Computed values

Crystal; Case; Method; Remark; Result
hydroxylated (-111) face of monoclinic-phase HfO2 bearing 2.3 terminal and 2.3 bridging OH groups per square nanometer; "surface O atom (bonded to 3 Hf, and to Si of the adsorbate; 0.9 Å below the adsorbate-free surface's top heavy atom) beside intact adsorbed SiH2(NEt2)2, surface coverage 0.57 nm⁻²"; HSE06 ΔSCF on r²SCAN+rVV10 geometries; its lab check passed, but had no case like this; "O 1s BE (vs. E_vac of the adsorbate-free surface, one-point calibration to experiment) 536.05 eV; O 1s core-level shift with respect to the substrate line 0.86 eV"
OH-terminated α-cristobalite SiO2(101) bearing 4.9 single Si–OH groups per square nanometer; "O atom (in C2H6O3P; bonded to C and P; one of 2 alike) of the adsorbed product of the step O-H* + PO(OMe)3 → O-PO(OMe)2* + MeOH, surface coverage 0.61 nm⁻²"; r²SCAN ΔSCF on r²SCAN+rVV10 geometries; "its lab check passed, but had no case like this; the product may have lower forms"; "O 1s BE (vs. E_vac of the adsorbate-free surface, one-point calibration to experiment) 539.32 eV; O 1s core-level shift with respect to the substrate line 1.34 eV; initial-state O 1s chemical shift referenced to the substrate signal 1.00 eV; final-state contribution to the O 1s core-level shift relative to the substrate peak 0.34 eV"
amorphous Al2O3 surface at a coverage of 7.2 OH per nm²; "surface O atom (bonded to 2 Al, and to In of the adsorbate; 2.2 Å below the adsorbate-free surface's top heavy atom) beside the adsorbed product of the step O-H* + InMe3 → O-InMe2* + CH4, surface coverage 0.90 nm⁻²"; r²SCAN ΔSCF on r²SCAN+rVV10 geometries; "its lab check passed, but had no case like this; one small patch, and a learned potential made the glass; the surface is metastable, as it has a lower form; the product may have lower forms"; "O 1s BE (vs. E_vac of the adsorbate-free surface, one-point calibration to experiment) 536.05 eV; O 1s core-level shift with respect to the substrate line 0.02 eV; initial-state O 1s chemical shift referenced to the substrate signal 0.34 eV; final-state contribution to the O 1s core-level shift relative to the substrate peak -0.32 eV"